Simulation summary

We ran r2SCAN+rVV10 on Ag1 Na3 Pd1 Pt1 Se4 [Pmn21, No. 31] and found that its mass density is 6.19 g/cc, its decomposition energy ΔE_d (compound minus competing phases) is 23 meV per atom and its cohesive energy (E_coh) is 3.54 eV/atom.

We ran DFT-r2SCAN on Si1 Ti2 Zn3 [Fmmm, No. 69] (remark: the magnetic order is undecided) and found that its largest site-resolved magnetic moment is 0.26 μ_B, its μ_0M is 0.00 T, its absolute value of the spin polarization at E_F is 0.00 % and its energy of the lowest non-ferromagnetic order relative to the ferromagnetic state is -2 meV per magnetic atom.